Calculated properties

Ti3Nb2Mn (P21/m, No. 11) by r²SCAN => μ_0M_s 0.040 T, spin polarization at EF 30 %
LuCu6O8 (Fm-3m, No. 225) by r²SCAN => μ_0M_s 0.056 T, spin polarization at EF 2 %
Zr2Ni3Rh3 (Pmmm, No. 47) by r²SCAN => μ_0M_s 0.19 T, spin polarization at EF -44 %
Cs2Rb(CO3)2 (C2/m, No. 12) by r²SCAN => μ_0M_s 0.055 T, spin polarization at EF -100 %
Ba4Ag (Fdd2) by r²SCAN => μ_0M_s 0.026 T
KPbTiCl6 (Cc, No. 9) by r2SCAN+U+rVV10 => μ_0M_s 0.050 T
RbCd2F6 (P-31m, No. 162) by r²SCAN => μ_0M_s 0.067 T, spin polarization at EF -100 %
Ta4Ru5Al (P4/mmm, No. 123) by r²SCAN => μ_0M_s 0.052 T, spin polarization at EF -20 %
Ba2Mg6CuZn (Fm-3m) by r²SCAN => μ_0M_s 0.082 T, spin polarization at EF -3 %
Ce2CuO2Se2 (P42/nmc, No. 137) by r²SCAN => μ_0M_s 0.090 T, spin polarization at EF 100 %
Ca2La3Sb3 (P63/mcm, No. 193) by r2SCAN+rVV10 => μ_0M_s 0.076 T, spin polarization at EF 40 %
NbV2Se6 (C2/m, No. 12) by r2SCAN+rVV10 => μ_0M_s 0.17 T, spin polarization at EF 76 %